Calculations on Fe7Al12 (space group #2) with r2SCAN+DMFT at 600 K with a fixed double counting, paramagnetic, with an assumed rate for phonons yield a DMFT resistivity at 600 K of 204 μΩ-cm.